DFT results

formula; symmetry; theory; result
AgNi2F6; P21/c; DFT-r2SCAN; "density ρ 5.18 g cm⁻³; formation energy with respect to competing phases 32 meV per atom; cohesive energy per atom 3.85 eV/atom"
PdGeF8; C2/c; DFT-PBE; mean atomic volume 13.7 Å³ per atom